Simulation summary

At the rev-vdW-DF2//r2SCAN+rVV10 level, the reaction [CH3O3S]* + MoO2Cl2 → Cl* + [CH3O3S]MoO2Cl* at a full inhibitor layer of methanesulfonic acid (bound by MeSO3H → CH3SO3* + ½ H2; 5.9 per nm²) on bare Mo(110) (1.54 nm² cell) (remark: not checked against measurements; a product has no bond to the surface, and might desorb) shows a reaction energy to the adsorbed products, relative to the separated reactants of -0.36 eV.

According to harmonic transition-state theory on RPBE//rev-vdW-DF2, *Al(C2H5)3 decomposition to *Al(C2H5)2 + *C2H5 over the Al-terminated (001) facet of θ-phase CuAl2 with C2H5 preadsorbed at 4.1 nm⁻² (surface cell area 1.46 nm²) (remark: the layer rearranges into a higher form than its reference, and a lower one may exist; getting through the layer probably has a higher barrier; may be too fast, as any rise to the separated fragments isn't counted) has a log10 of the reactive sticking coefficient at 300 °C, neglecting site blocking by the layer of -26.2.

According to HSE06 + Boltzmann transport with a constant mean free path, Fe2P-type Pt2Ge [P-62m, #189] (after r2SCAN structural relaxation) (remark: not checked against measurements) has a [ρ(B) − ρ(0)]/ρ(0) (orbital, B ⊥ J, mean of three axes, Bλ = 100 T nm) of 1.6 %, a [ρ(B) − ρ(0)]/ρ(0) (orbital, B ⊥ J, mean of three axes, Bλ = 1000 T nm) of 50 %, an orbital Δρ_∥/ρ_0 averaged over three axes at Bℓ = 100 T·nm of 0.46 % and an orbital Δρ_∥/ρ_0 averaged over three axes at Bℓ = 1000 T·nm of 12 %.

According to transition-state theory on ωB97M-V//r2SCAN+rVV10, the reaction O-SiMe3* + Si2Cl6 → O-Si(SiCl3)Cl2* + SiMe3Cl (inhibitor's displacement; following O-H* + SiMe3(NMe2) → O-SiMe3* + HNMe2; the grafted Si is bonded to one O of the surface; SiCl3 = trichlorosilyl) on α-cristobalite SiO2(101) with 4.9 single silanols per nm² (1.63 nm² cell) (remark: not checked against measurements) has a log10 k (s⁻¹) for barrier crossing from the adsorbed state, 100 °C of -28.2, a log10 k (s⁻¹) for barrier crossing from the adsorbed state, 200 °C of -20.1, a log10 k (s⁻¹) for barrier crossing from the adsorbed state, 300 °C of -14.8 and a log10 k (s⁻¹) for barrier crossing from the adsorbed state, 400 °C of -11.1.

According to transition-state theory on r2SCAN+rVV10 with RPBE's prefactor, a single Ni adatom at an A step (with a square microfacet) of Co(0001) (remark: this method missed its lab check on barriers; the prefactor is assumed, and may be tenfold off; only a scale, as the barrier is under 3 kT) has an exchange-mediated step-descent rate per path, 400 °C of 1.4e+11 s⁻¹.

At the DFT-r2SCAN level, Pca2₁ Hf0.5Zr0.5O2 with 3.12% Mg on cation sites, compensated by vacancies on 1.56% of O sites ((111)-oriented film, ε = +1% (biaxial), one Zr16Hf15MgO63 special quasirandom structure, monodomain, x1 along the long cell axis, x3 along P referenced to fluorite) (remark: not checked against measurements) shows a C11 of 306 GPa, a C22 of 378 GPa, a C33 of 382 GPa, a C23 of 119 GPa, a C13 of 85 GPa and a C12 of 111 GPa.

According to DFT-PBEsol, rs-MgO (16-f.u. supercell, 1 Mg replaced with Be) ((001) film clamped to the lattice of TiN, space group Cm, pseudocubic axes a ≤ b, single domain at 0 K and fixed strain) (remark: the same calculation in r2SCAN+rVV10 missed its lab check; r2SCAN+rVV10 misses the rise in permittivity seen in real (Be,Mg)O films) has a lowest principal static k-value of 10.2, a middle eigenvalue of the static dielectric tensor of 10.4 and a largest principal zero-frequency dielectric constant of 11.0.

According to ωB97X-D3(BJ), gaseous IrF2⁺ (quintet, cation of: iridium difluoride) has a r(Ir-F) (center to ligand) of 1.810 Å and a F–Ir–F angle of 180 degrees.

At the PBE0-D3(BJ)/SMD//B3LYP-D4 level, H3O⁺-mediated Si–O bond hydrolysis in Si(OH)F2–OSi(OH)3 (SiO2 cluster model) in aqueous solution (3 extra explicit H2O, [etchant] = 1 M, associative pathway) (remark: this method missed its lab check; probably too high, as the hydronium must stay beside the bond) shows a G(reactant complex) − G(separated reactants) at 25 °C of 16.3 kJ/mol, a G(TS1) − G(separated reactants) for Si–O formation at 25 °C of 52.6 kJ/mol, a ΔG for forming the first intermediate, an adduct, from the separate reactants at 25 °C of 44.7 kJ/mol, a ΔG(separated reactants → TS2) at 25 °C (H transfer) of 73.3 kJ/mol, a second-intermediate free energy referenced to the free reactants (adduct, 25 °C) of 71.2 kJ/mol and a Gibbs free energy of TS3 (H transfer) relative to the separated reactants at 25 °C of 71.9 kJ/mol.

According to LAK + Boltzmann transport with a constant relaxation time, Rh2Ga9 [P21/c] (r2SCAN structure, axes b < a < c) (remark: the same calculation in r2SCAN missed its lab check on Hall coefficients for a constant mean free path) has an ordinary Hall coefficient R_0 in the weak-field limit at 295 K, averaged over directions (negative for electron-like carriers) of 2.23 ×10⁻¹⁰ m³/C.

According to r2SCAN+rVV10, an isolated slab of 8 cation layers cleaved from bulk Fm-3m fluorite CeO2 parallel to (100) (clean surface) (remark: not checked against measurements; the k-mesh can miss a band edge) has an ionisation potential averaged over the two faces of 7.21 eV, an E_vac − E_CBM averaged over both faces of 5.36 eV and a theoretical band gap E_g (counting any surface states) of 1.86 eV.

According to DD-PBE0 on HSE06 geometries, a substitutional Fe impurity at the Sn site (FeSn) in cassiterite (SnO2) (charge 0, spin 2, about D2h symmetry) has a total net spin on iron atoms of 3.74 electrons, a total net spin on oxygen atoms of 0.22 electrons and a total net spin on tin atoms of 0.04 electrons.

At the PBE0-D3(BJ)//ωB97X-D3(BJ) level, the gas-phase dissociative ionization e⁻ + MgEt2 → MgEt + C2H5⁺ + 2 e⁻ (remark: not checked against measurements) shows an E_th (thermochemical, 0 K) of 10.31 eV.

According to rev-vdW-DF2, the reaction Si2* → 2 Si* on Al/Rh-terminated RhAl(110) (remark: this method missed its lab check; an adsorbate's atoms are at most weakly bonded to each other) has an activation energy (E_a) relative to the adsorbed reactant state of 0.05 eV.

At the transition-state theory on r2SCAN-D4//PBE0-D3(BJ) level, the gas-phase reaction SnCl3(NHtBu) → SnCl3(NH2) + Me2C=CH2 (remark: not checked against measurements) shows a log10 of the first-order rate coefficient at the high-pressure limit, in s⁻¹, at 200 °C of -12.3, a log10 of the first-order rate coefficient at the high-pressure limit, in s⁻¹, at 300 °C of -7.6 and a log10 of the first-order rate coefficient at the high-pressure limit, in s⁻¹, at 400 °C of -4.4.

At the r2SCAN+rVV10 level, a substrate-free ZrO2 film with a thickness of 8 cation layers, cut parallel to the (101) plane of the polar Pca21 crystal (polar axis along c, clean surfaces) (remark: not checked against measurements; it may have no barrier to the lower form; only metastable) shows a mean QTAIM charge of the cations in cation plane 7 from the surface at the positive end of the polarization of 2.66 e and a mean QTAIM charge of the cations in cation plane 8 from the surface at the positive end of the polarization of 2.60 e.

At the LAK on r2SCAN geometries level, an O atom (bonded to 1 In and 2 Ga; 2.20 Å from the defect) at an O vacancy holding one H (charge +1; as H on metal; the missing O was bonded to 1 In, 2 Ga and 1 Zn; nearest metals Ga at 2.0 Å, Ga at 2.2 Å, Zn at 2.2 Å, In at 2.6 Å and Ga at 2.9 Å) in amorphous 2:3:1 indium-gallium-zinc oxide (remark: such values missed their lab check; a learned potential made the glass; includes a lasting rearrangement of the glass) shows a ¹⁷O quadrupolar coupling constant C_Q of 5.70 MHz.

According to ωB97M-V//ωB97X-D3(BJ), the GeBrI + I⁺ dissociation channel of isolated GeBrI2⁺ (remark: not checked against measurements) has a ΔE_diss(0 K) of 3.40 eV.

According to LAK on r2SCAN geometries, GaAs (F-43m) with Te replacing 3.12% of the As atoms (6.9×10²⁰ cm⁻³) (non-SOC calculation, ordered array of neutral impurities, host at its undoped r2SCAN lattice constants) (remark: not checked against measurements) has a number of free electrons per dopant atom of 1.

According to harmonic transition-state theory on r2SCAN+rVV10//rev-vdW-DF2, OCCHCO* → CHCO* + CO* on Ru(10-11) (remark: the same calculation in rev-vdW-DF2 missed its lab check on barriers) has a log10 of the forward rate constant in s⁻¹ at 200 °C of 3.0, a log10 of the forward rate constant in s⁻¹ at 300 °C of 4.9, a log10 of the forward rate constant in s⁻¹ at 400 °C of 6.3 and a log10 of the reverse rate constant in s⁻¹ at 300 °C, per site at unit coverages of -0.4.

According to harmonic transition-state theory on rev-vdW-DF2, the dissociation of adsorbed TiBr3 into adsorbed TiBr2 and Br on Si/Ti-terminated C54 TiSi2(131) (a < b < c setting) (remark: this method missed its lab check on barriers) has a log10 of the forward rate constant in s⁻¹ at 200 °C of 7.2, a log10 of the forward rate constant in s⁻¹ at 300 °C of 8.1, a log10 of the forward rate constant in s⁻¹ at 400 °C of 8.8 and a log10 of the reverse rate constant in s⁻¹ at 300 °C, per site at unit coverages of 6.3.

According to ωB97M-V//ωB97X-D3(BJ), dissociative electron ionisation of isolated C5F12 to CF3CFCF2CF2CF3⁺ + F + 2e⁻ (cation rearranged) (parent molecule: perfluoropentane) has an E_th (thermochemical, 0 K) of 14.08 eV.

At the transition-state theory on rev-vdW-DF2//r2SCAN+rVV10 level, bis(cyclopentadienyl)dihydridomolybdenum adsorbed on a full inhibitor layer of acetic acid (bound by AcOH → C2H3O2* + ½ H2; 7.4 per nm²), less one molecule per cell, on bare W(110) (1.48 nm² cell, gas at 10 Pa) (remark: not checked against measurements; with estimated vibrations) shows a log10(equilibrium coverage) of the molecularly adsorbed species at 250 °C, as a fraction of sites and with reactions neglected of -10.4.

At the ωB97M-V/SMD//B3LYP-D4 level, the aqueous cleavage of the Si-O bond of SiH(SiH3)2-OH (a cluster model of silicon) by F⁻ (3 further explicit waters, etchant at 1 mol/L, associative path) (remark: this method missed its lab check) shows an electronic energy of the pre-reaction complex with respect to the separated reactants of -45.5 kJ/mol, an electronic energy of the first saddle point (Si–F bond formation) measured from the separated reactants of -27.7 kJ/mol, a ΔE_elec of the intermediate (adduct) vs. separated reactants of -37.9 kJ/mol, an electronic energy of transition state 2, where the silicon–oxygen bond breaks and 2 hydrogen transfers occur, relative to infinitely separated reactants of 25.0 kJ/mol and a ΔE_elec of the product complex vs. separated reactants of -39.8 kJ/mol.

At the DFT-r2SCAN level, a substitutional O impurity at the N site (ON) in β-Si3N4 (N site, CN = 3 (Si), d_avg = 1.73 Å, M = 0 μB (q = +1), 1 μB (q = 0)) (remark: one charge is never the lowest (negative U)) shows a mass-weighted displacement ΔQ between charge states +1 and 0 of 6.09 amu^½ Å and a largest atom displacement on changing charge state, +1/0 of 1.09 Å.

According to CCSD(T)//PBE0-D3(BJ), the gas-phase reaction AsH2(OtBu) → AsH + tBuOH (remark: not checked against measurements; the products need a change of spin) has an enthalpy of activation at 298 K (one step) of 200.2 kJ/mol.

According to HSE06 on r2SCAN geometries, an O atom (bonded to 1 Ga and 2 Zn; 2.92 Å from the defect) at interstitial H (charge -1; as H on metal; nearest metals Zn at 1.7 Å, Zn at 1.7 Å, Ga at 2.8 Å, Zn at 3.4 Å and Ga at 3.5 Å) in amorphous InGaZnO4 (remark: such values missed their lab check; a learned potential made the glass; usually not the lowest form at this charge; includes a lasting rearrangement of the glass) has a ¹⁷O quadrupolar coupling constant C_Q of 2.80 MHz.

At the scalar-relativistic MP2 level, an isolated pair of neutral Cr and La atoms (lowest electronic state found, head-on collision, by centre-of-mass energy) (remark: not checked against measurements; less sure, as one determinant describes the pair poorly; far from CCSD(T), as second order isn't enough) shows an apsis of the collision at 3 eV of 1.661 Å.

At the r2SCAN+rVV10 on rescaled rev-vdW-DF2 geometries level, substitutional Br at a top-layer Si site of Co/Si-terminated CoSi(100) (structural relaxation displaces bromine from the site) (remark: the same calculation in rev-vdW-DF2 missed its lab check on pure metals; the slab may have a lower magnetic state; the clean slab may be magnetic) shows a substitution energy of Br for Si (Br referenced to gas-phase HBr minus ½ H2, Si to solid Si) of 0.12 eV.

According to optB88-vdW//rev-vdW-DF2, NHNH adsorbed on (10-11)-oriented ε-TaN terminated by nitrogen atoms (remark: the same calculation in rev-vdW-DF2 missed its lab check) has an adsorption energy E_ads (negative = bound) of -4.56 eV and a ΔE_f [NH3(g)/H2(g) reference] of -1.38 eV.

At the r2SCAN+rVV10 level, HfBr4 on bare beta-Mo2N(001) (molecularly adsorbed at 0.69 per nm²) (remark: the surface is metastable, as it has a lower form) shows an adsorbate net charge from Bader analysis of -0.69 e and a ΔWF on adsorption of 0.26 eV.

At the transition-state theory on ωB97M-V//PBE0-D3(BJ) level, the gas-phase reaction ZrMe4 + H2O → ZrMe3(OH) + CH4 (remark: not checked against measurements; the reactants first form a complex; the barrier from the reactants' complex may be much higher) shows a log10 of the pseudo-first-order rate constant in s⁻¹ at 100 Pa of co-reactant and 200 °C of 4.1, a log10 of the pseudo-first-order rate constant in s⁻¹ at 100 Pa of co-reactant and 300 °C of 3.9 and a log10 of the pseudo-first-order rate constant in s⁻¹ at 100 Pa of co-reactant and 400 °C of 3.8.